Simulation summary

Within DFT-r2SCAN, MnHf4N2 in Cmcm, no. 63 is found to have a Néel temperature of 327 K, a mean-field ordering temperature of 441 K, a Curie–Weiss temperature of -269 K, a total magnon bandwidth W_mag of 170 meV, a largest spin-wave velocity of 87 km s⁻¹ and a lowest magnon velocity of 35 km s⁻¹.
Within DFT-r2SCAN, Au2Mg4Y in P42/mnm, no. 136 is found to have an EFG V_zz (Au) of 5.85 ×10²¹ V/m², an EFG asymmetry (Au) of 0.66, an unsigned quadrupole coupling constant (QCC) of Au of 77.4 MHz and a highest ν_NQR(Au) of 41.4 MHz.
Within DFT-HSE06, substitutional palladium on the hafnium site in amorphous HfO2 (remark: this method missed its lab check; a learned potential made the glass; often inside a band) is found to have a spread (1σ) across sites of the vertical defect level above E_v for charge -3 to -4 of 0.63 eV.
Within r2SCAN+U, EuSi2 in I41/amd is found to have a Curie–Weiss temperature of -61 K.
Within DFT-r2SCAN, Cr4Ga2O9 in P-3c1, no. 165 is found to have a Néel temperature of 104 K, a mean-field ordering temperature of 252 K and a Curie–Weiss temperature of -169 K.
Within DFT-r2SCAN, WNi8Ir2 in P-1 is found to have an EFG V_zz (W) of -1.04 ×10²¹ V/m², an EFG V_zz (Ir) of 2.00 ×10²¹ V/m², an EFG asymmetry (Ir) of 0.83, an unsigned quadrupole coupling constant (QCC) of Ir of 39.4 MHz and a highest ν_NQR(Ir) of 21.8 MHz.
Within DFT-r2SCAN, Ba2NiIrIn4 in Amm2 is found to have an unsigned quadrupole coupling constant (QCC) of Ir of 406 MHz and a highest ν_NQR(Ir) of 203 MHz.
Within r2SCAN+rVV10, the Pt (111)/MoB (110) (α-MoB structure) interface (remark: this method failed its lab check) is found to have a Young's contact angle of 30 deg.
Within DFT-r2SCAN, In5Ga7 in P1 is found to have a stiffness coefficient c34 of 0.9 GPa and a stiffness coefficient c36 of 2.3 GPa.
Within DFT-r2SCAN, Sn4PtLa2 in Amm2, no. 38 is found to have an EFG V_zz (Pt) of -3.33 ×10²¹ V/m² and an EFG asymmetry (Pt) of 0.36.
Within r2SCAN with HSE06 band edges, substitutional tungsten on the niobium site in 1:2 ordered perovskite barium magnesium niobium oxide (remark: further charges may be stable) is found to have an emission bandwidth at room temperature for hole capture by a center of charge 0 of 0.65 eV.
AuYCaSe3 in P21/m, no. 11 was studied in DFT-r2SCAN, where its EFG V_zz (Au) equals 21.9 ×10²¹ V/m², its EFG asymmetry (Au) equals 0.19, its unsigned quadrupole coupling constant (QCC) of Au equals 290 MHz and its highest ν_NQR(Au) equals 146 MHz.